Calculated properties

PbSnBi2 in P-6m2, no. 187
functional: DFT-LDA
volume: 38 Å³ per atom

BaCr2Bi2O in P4/mmm, no. 123
functional: GGA-PBEsol
volume: 22 Å³ per atom

TaSnS4 in Cmmm, no. 65
functional: GGA-PBE
volume: 23 Å³ per atom

MgGeN2 in R3m
functional: vdW-DF-cx
lowest optical phonon at the zone centre (negative if imaginary): 144.4 cm⁻¹

Ag6InAuS4 in R-3
functional: GGA-PBEsol
hole mass (harmonic mean over directions): 1.485 m_e

GdPdPb2 in Cmcm, no. 63
functional: PBE+U
lattice constant a: 4.255 Å
lattice constant b: 19.45 Å
lattice constant c: 10.15 Å

SiP2O7 (silicon pyrophosphate) in P63/m, no. 176, initialized in the P63 phase
functional: GGA-PBEsol
theoretical smallest direct gap: 6.000 eV

FeNiO2 in C2/m, no. 12, -1% strain applied along the [010] axis
functional: DFT-LDA
largest spin moment on one atom: 3.146 μB